crystal; system; theory; remark; Eb (positive if bound) relative to an isolated NH2 radical at fixed charge 0 [eV]; binding energy (positive if bound) relative to a free NH2 radical (Fermi level at the VBM of Si) [eV]; binding energy (positive if bound) relative to a free NH2 radical (Fermi level at mid-gap of Si) [eV]; binding energy (positive if bound) relative to a free NH2 radical (Fermi level at the CBM of Si) [eV]
Si4O5N2/Si(001); Si dangling bond (backed by three Si, a model of the Pb1 centre) with added NH2 near the interface, 1.1 Å deep in Si, measured from interface 2; HSE06; "one site in one model; the site was built around H, so may be tight; a lower structure may be missing; not checked against measurements"; 2.90; 2.77; 2.90; 2.90